Simulation summary

## clean W(110), reaction Hf(NMe2)4 → C8H23HfN4* + H* (by C-H scission; Hf(NMe2)4 = tetrakis(dimethylamido)hafnium) at a full inhibitor layer of (dimethylamino)dimethyl(octyl)silane (bound by SiMe2(nOct)(NMe2) → SiC11H26N* + CH3*; 1.3 per nm²), less one molecule per cell,, surface cell area 1.48 nm², p = 10 Pa
transition-state theory on r²SCAN+rVV10 results
remark: not checked against measurements; with estimated vibrations
Arrhenius activation energy of the reaction from the adsorbed state (250 °C): 0.36 eV
log10 of the prefactor of the reaction from the adsorbed state in s⁻¹ (250 °C): 8.5
log10 of the rate constant of the reaction from the adsorbed state in s⁻¹ (250 °C): 5.0
log10 of the reverse rate constant in s⁻¹ (250 °C): -11.7
log10 of the reaction probability per collision (250 °C): -4.1

## amorphous MoO3 with 4.1 OH per nm² (a model of molybdenum's native oxide), carrying the product of O-H* + Ru(C6H6)(chd) → O-Ru(C6H6)(chd·H)*, reaction Ru(C6H6)(chd·H)* + H2 → Ru(chd·H)(H2)* + C6H6, surface cell area 1.46 nm², p = 10 Pa
transition-state theory on r²SCAN+rVV10 results
remark: not checked against measurements; a lower path may exist; from a constrained structure, not a true saddle; its electronic state is in doubt; one patch of a glass that a learned potential made; the precursor's own reaction is doubtful; with estimated vibrations
Arrhenius activation energy of the reaction from the adsorbed state (250 °C): 1.50 eV
log10 of the prefactor of the reaction from the adsorbed state in s⁻¹ (250 °C): 11.4
log10 of the rate constant of the reaction from the adsorbed state in s⁻¹ (250 °C): -3.1
log10 of the reaction probability per collision (250 °C): -16.3